Formula	Case	Method	Remark	Result
B1 N1	N recoil, hexagonal BN structure, bonded to 3 B, 192-atom cell at 0 K, at r2SCAN+rVV10's lattice, kicked about 3° off [-1010], 3° from pointing at a bonded neighbour, on a line that passes 0.1 Å from the B atom 1.4 Å ahead, one trajectory after a recoil of 88.7 eV	r2SCAN molecular dynamics	-	potential energy over the perfect crystal's (at 291.76 fs) 22.97 eV
Ga1 In1 O4 Zn1	O recoil, layered, Ga/Zn ordered, cell edges b < a < c, bound to 1 Ga and 3 In, 182 atoms in the cell, 0 K, PKA direction some 3° off [100] (62° from the nearest bond direction), aimed 0.9 Å wide of the In atom 3.9 Å ahead, one 14.3 eV recoil trajectory	r2SCAN molecular dynamics	may be off, as a trajectory didn't conserve energy well; may depend on the k-points and the cell's size	potential energy over the perfect crystal's (at 28.67 fs) 9.96 eV; potential energy over the perfect crystal's (at 41.55 fs) 9.87 eV; potential energy over the perfect crystal's (at 63 fs) 10.88 eV; potential energy over the perfect crystal's (at 95.78 fs) 10.57 eV; potential energy over the perfect crystal's (at 140.78 fs) 9.92 eV; potential energy over the perfect crystal's (at 208.27 fs) 9.35 eV
N4 Si3	N recoil, β-Si₃N₄, PKA on a threefold axis and bonded to 3 Si, 182-atom supercell, 0 K, recoil direction ~3° from [101̄0], 6° from the direction to a bonded neighbor, impact parameter 0.2 Å with the Si atom 1.7 Å ahead, single trajectory, recoil energy 46.9 eV	DFT (r2SCAN)	not checked against measurements	potential energy over the perfect crystal's (at the trajectory's highest frame) 37.10 eV
N2 O1 Si2	Si recoil, sinoite-type, a > b > c, 3 N + 1 O coordinated site, 200 atoms, T = 0 K, PKA direction [0.4 -1 0.14], 32° off the closest bond, passing 0.5 Å from the Si atom 3.0 Å ahead, one run with a 56.3 eV recoil	r2SCAN molecular dynamics	-	potential energy over the perfect crystal's (at 36.96 fs) 36.94 eV; potential energy over the perfect crystal's (at 55.3 fs) 43.69 eV; potential energy over the perfect crystal's (at 83.28 fs) 40.25 eV; potential energy over the perfect crystal's (at 123.46 fs) 34.02 eV; potential energy over the perfect crystal's (at 184.81 fs) 28.47 eV; potential energy over the perfect crystal's (at 275.46 fs) 21.89 eV